When the initial uptake of (ethylcyclopentadienyl)(pyrrolyl)ruthenium with no inhibitor on a-Si₃N₄ (4.3 NH₂/nm², 4.3 NH/nm²) vs. a-SiO₂ (4.1 OH/nm²) (precursor partial pressure 10 Pa) is calculated with transition-state theory on HSE06-D3(BJ)//r2SCAN+rVV10 (no better than guessing on published processes) (remark: r2SCAN+rVV10 missed its lab check on sticking probabilities; first steps on ideal surfaces, not a film's selectivity; one patch of a glass that a learned potential made; the limits are for a further step that takes 1 s or no time; the slab has a lower form; this approach missed its lab check on selectivity; uptake on SiO2 is rough), the lower bound on log₁₀(r_Si₃N₄/r_SiO₂) at 150 °C is -17.2, the lower bound on log₁₀(r_Si₃N₄/r_SiO₂) at 250 °C is -14.0, the upper limit of the base-10 logarithm of the uptake rate on Si₃N₄ relative to SiO₂ at 150 °C is -11.0 and the upper limit of the base-10 logarithm of the uptake rate on Si₃N₄ relative to SiO₂ at 250 °C is -8.9.
When TiRe in Pm-3m is calculated with RPBE + Boltzmann transport with electron-phonon scattering (remark: the same calculation in r2SCAN missed its lab check on Hall coefficients for a constant mean free path), the initial slope dρ_H/dB of the ordinary Hall resistivity at 295 K (negative if electron-like) is 1.70 ×10⁻¹⁰ m³/C and the phonon-limited Hall mobility μ_H at 295 K is 26 cm² V⁻¹ s⁻¹.
When Cu on Al's site in Cu3Al in Pmmn (with the a axis shorter than b) is calculated with PBEsol + dilute-defect thermodynamics with r2SCAN vibrations (remark: not checked against measurements), the base-10 logarithm of the equilibrium number of defects per lattice site at 400 °C in the stoichiometric compound is -3.2, the lg c_d at thermal equilibrium, 400 °C, +0.2 at.% Al off stoichiometry, c_d per lattice site is -3.7 and the lg c_d at thermal equilibrium, 400 °C, +0.2 at.% Cu off stoichiometry, c_d per lattice site is -2.7.
When the reactant complex (RC) for the addition reaction WOCl₄ + CH₃OH → W(CH₃O)(OH)Cl₄ in the gas phase (singlet spin state) is calculated with ωB97X-D3(BJ), the ΔS with respect to the free reactants at 298 K and 1 bar is -146.1 J/(mol K) and the Hirshfeld partial charge summed over the first reactant's atoms is -0.17 e.
We ran transition-state theory on RPBE with r2SCAN+rVV10's prefactor on a single Cu adatom on a 1-ML pseudomorphic Ag overlayer on W(110) (remark: not checked against measurements; the clean slab's structure differs between functionals; the added element's arrangement is assumed) and found that its surface-diffusion hop rate per path, lowest-barrier direction, 25 °C is 1.3e+08 s⁻¹, its surface-diffusion hop rate per path, lowest-barrier direction, 100 °C is 9.2e+08 s⁻¹, its surface-diffusion hop rate per path, lowest-barrier direction, 250 °C is 8.5e+09 s⁻¹ and its surface-diffusion hop rate per path, lowest-barrier direction, 400 °C is 2.9e+10 s⁻¹.
When octylphosphonic acid adsorbed on bare Ru(0001) (1.57 nm² cell) is calculated with rev-vdW-DF2//r2SCAN+rVV10 (remark: this method missed its lab check on desorption; crowded by its periodic images), the energy of molecular adsorption, with negative values meaning bound is -1.88 eV.
When the reaction of the F⁻ anion with the silicon nitride model compound Si(OH)₃-NH₂ to break the Si–N bond under aqueous conditions (microsolvated by 4 extra waters, 1 mol/L etchant, associative route) is calculated with LC-ωPBE-D3(BJ)/SMD//B3LYP-D4 (remark: this method missed its lab check; ωB97M-V's Si-N barriers are far below those from measured etch rates), the Gibbs energy of activation at 25 °C taken as the largest increase from the reactants or any preceding minimum is 47.4 kJ/mol and the log10 of the per-bond transition state theory rate in s⁻¹ at 25 °C in 1 M etchant is 4.5.
When gaseous GaHCl2⁻ (doublet, anion of: dichlorohydridogallium) is calculated with ωB97X-D3(BJ), the ZPE is 0.222 eV.
We ran r2SCAN-D4//ωB97X-D3(BJ) on the gas-phase dissociative electron attachment e⁻ + V(NMe2)3 → V(NMe2)2 + NMe2⁻ (remark: not checked against measurements) and found that its thermodynamic energy threshold E_thr at 0 K is 2.62 eV.
When MoCl5 adsorbed on a full inhibitor layer of pivalic acid (bound by tBuCOOH + NH2* → C5H9O2* + NH3; 3.4 per nm²), less one molecule per cell, on amorphous Si3N4 with 4.3 NH2 and 4.3 NH per nm² (1.16 nm² cell) is calculated with r2SCAN+rVV10 (remark: one patch of a glass that a learned potential made; the slab has a lower form), the d(Cl_ads–H_surf), shortest is 2.30 Å, the shortest distance from the molecule's Mo to an inhibitor's O is 2.09 Å, the z-position of the precursor Mo relative to the top heavy atom of the undisturbed layer is -0.9 Å and the total Bader charge of the adsorbed molecule is -0.17 e.
We ran r2SCAN+rVV10 on a freestanding Hf₀.₅Zr₀.₅O₂ membrane with (210) faces and 5 cation layers, derived from the antipolar orthorhombic Pbca polymorph (clean slab, Hf and Zr on alternating planes, indexed to a 10.0 × 5.2 × 5.1 Å bulk cell) (remark: not checked against measurements; the k-mesh can miss a band edge) and found that its bulk-referenced EA on the higher-vacuum-level side of the slab is 1.94 eV and its E_vac − E_CBM(bulk) at the face with the lower vacuum level is 1.74 eV.
When the aqueous protolytic equilibrium [Co(C₃H₄N₂)(H₂O)₅]²⁺ ⇄ [Co(C₃H₄N₂)(OH)(H₂O)₄]⁺ + H⁺ (ligand, in any protonation state: pyrazole) is calculated with ωB97M-V/C-PCM//B3LYP-D4 with no outer waters and a literature proton hydration energy (remark: the same calculation in ωB97M-V/SMD missed its lab check), the pK_a at 25 °C is 6.1.
When Cl substituting for Al at the Σ5 (310)[001] symmetric tilt grain boundary in CsCl-type RhAl (most stable site, one solute atom per 0.84 nm²) is calculated with DFT (r2SCAN), the smallest Cl-Al spacing around the Cl solute is 2.25 Å, the smallest Cl-Rh spacing around the Cl solute is 2.34 Å and the Voronoi cell volume of the Cl solute is 16.4 Å^3.
When the gas-phase dissociative ionization e⁻ + MeSO3H → SO2(OH) + CH3⁺ + 2 e⁻ (parent molecule: methanesulfonic acid) is calculated with PBE0-D3(BJ)//ωB97X-D3(BJ) (remark: not checked against measurements), the thermodynamic energy threshold E_thr at 0 K is 13.19 eV.
When single Bi adatom on a freestanding 1T-PtSe₂ monolayer is calculated with dielectric-dependent range-separated hybrid r2SCAN, the thermodynamically stable charge state with the Fermi level at mid-gap is 0.00 e, the most positive thermodynamically stable charge is 1 e and the minimum stable charge state is -1 e.
When rhombohedral LiNbO₃ (lithium niobate) in R3c (LiNbO₃ structure, sheared on the (0001) plane in the [-1100] direction, all other stresses zero) is calculated with DFT (r2SCAN), the lowest phonon frequency on a small supercell's q-grid at shear strain γ = 17.5% (zone-center acoustic modes omitted, negative for an unstable mode) is 2.74 THz.
When the gas-phase reaction Si(tBu)F3 → SiHF3 + Me2C=CH2 is calculated with ωB97M-V//PBE0-D3(BJ) (remark: not checked against measurements), the enthalpy of reaction at 298 K is 120.0 kJ/mol, the reaction Gibbs energy, Δ_rG, at T = 298 K and p = 1 bar is 68 kJ/mol, the reaction Gibbs energy, Δ_rG, at T = 500 K and p = 1 bar is 32 kJ/mol and the reaction Gibbs energy, Δ_rG, at T = 700 K and p = 1 bar is -4 kJ/mol.
When the gas-phase dissociative electron attachment e⁻ + ZnCl(OMe) → ZnCl⁻ + OCH3 is calculated with CCSD(T)//ωB97X-D3(BJ) (remark: not checked against measurements), the thermodynamic energy threshold E_thr at 0 K is 1.53 eV.
When an O atom (bonded to 3 Si at 1.75 to 1.82 Å; 4.6 Å from the defect's centre; 4.4 Å into the amorphous SiO2 from the interface at the Ga face (0001) of GaN) at an O vacancy (charge +2; 3.6 Å into the amorphous SiO2 from the interface at the Ga face (0001) of GaN) in a stack of slab of GaN with SiO₂-covered polar faces is calculated with r2SCAN ΔSCF on HSE06 geometries (remark: atoms' shifts narrowly missed their lab check; one small model of the interface; atoms move off their sites), the O 1s chemical shift from the average binding energy in the bulk-like region of the amorphous SiO₂ in the absence of the defect is 2.80 eV.
When a (750)-oriented surface of cubic Ta (tantalum) in Im-3m (unreconstructed (110) vicinal) is calculated with RPBE on rescaled PBEsol geometries (remark: not checked against measurements), the surface energy is 2.32 J/m^2. In experiments on Ta (Im-3m), the mean surface energy is 2.5 J/m² (solid at melting point).
We ran DD-PBE0 on HSE06 geometries on a complex of germanium replacing silicon and a carbon vacancy in 4H-silicon carbide in P6₃mc (4H polytype, charge -1, spin 1/2, on the hexagonal site of C and the hexagonal site of Si, about C1 symmetry, nucleus: Si with 3 C at 1.89 to 2.00 Å and 1 Si at 2.56 Å, 3.07 Å from the atom with the most spin) and found that its net unpaired spin inside the atomic Voronoi polyhedron is 0.072 electrons.
When the reaction CH3N* → CH2N* + H* on Si-terminated TaSi2(10-12) is calculated with optB88-vdW//rev-vdW-DF2 (remark: the same calculation in rev-vdW-DF2 missed its lab check; the surface itself rearranges), the forward activation barrier from the adsorbed reactant is 1.12 eV.
When the band of the symmetric C-H stretch of CH3 bonded to Si (3 modes per cell) at the reacting site after the step C-H* + SiMe3(NMe2) → C-SiMe3* + HNMe2 on diamond (111) face with all top-layer carbon atoms singly terminated by hydrogen (A_cell = 0.9 nm²) is calculated with DFT-PBEsol (remark: the product may have lower forms), the intensity-weighted mean harmonic frequency is 2934 cm⁻¹.
When carbon replacing oxygen in polar orthorhombic hafnium oxide in Pca2₁ (charge -1, spin 1/2, on the O site with 4 Hf at a mean 2.18 Å, about C1 symmetry, nucleus: Hf with 6 O at 2.09 to 2.31 Å and 1 C at 2.21 Å, 2.21 Å from the atom with the most spin) is calculated with hybrid DFT (HSE06) (remark: the electron may be partly the host's own; the isotropic part lacks core polarization), the hafnium-177 hyperfine interaction tensor eigenvalue closest to zero is 70.8 MHz, the ¹⁷⁷Hf principal hyperfine coupling constant (middle by magnitude) is 72.0 MHz and the ¹⁷⁷Hf A-tensor eigenvalue of largest magnitude is 106 MHz.